DFT-PBEsol gives a 2D form of PbGe3SSe2Te a mixing enthalpy ΔH_mix with respect to Pb4SSe2Te and Ge4SSe2Te in the same 2D structure of 37.79 meV per atom.